DFT results

r2SCAN+U predicts that Na3AlCr2O6 [C2/m] has a highest magnetic moment on any atom of 2.44 μ_B, a saturation magnetisation μ_0M_s of 0.00 T and an energy by which FM order is favored over the best competing order of -21 meV per magnetic atom.
r²SCAN gives ZnFe2O4 [#160] a highest magnetic moment on any atom of 3.86 μ_B, a saturation magnetisation μ_0M_s of 0.79 T and an energy by which FM order is favored over the best competing order of -191 meV per magnetic atom. In experiments on ZnFe2O4 (spinel, Fd-3m), the ordered moment is 4 μB (for Fe, extrapolated to 0 K) and the saturation magnetisation is 0.088 T (film, nanostructure, sputtered, annealed 500 C in air, nanocrystalline, residual cation disorder, field in plane).